Calculated properties

Q: What does r²SCAN+rVV10 give for a surface In atom (bonded to 3 O, and to N of the adsorbate; 0.7 Å below the adsorbate-free surface's top heavy atom) beside intact adsorbed SiH3(NiPr2) on bare amorphous InGaZnO4 (coverage 0.86 per nm²) (remark: one small patch, and a learned potential made the glass; partly dissociated, with a bond stretched by over 18%; at best metastable, as a reacted form is lower; a bond of the surface opens)?
A: The min. In-O bond distance is 1.97 angstrom, the max. In-O bond distance is 2.14 angstrom and the substrate–adsorbate bond distance d(In–N) is 2.21 angstrom.

Q: What does r²SCAN+rVV10 give for a surface In atom (bonded to 5 O and F; 1.3 Å below the surface's top heavy atom; one of 3 alike) of fluorinated bixbyite In2O3(111), with 3.4 bridging F per nm²?
A: The min. In-O bond distance is 2.14 angstrom, the max. In-O bond distance is 2.27 angstrom and the indium–fluorine bond length is 2.27 angstrom.